[TM] K2ZnTe2 (space group Ibam): volume per atom = 34.3 Å3/atom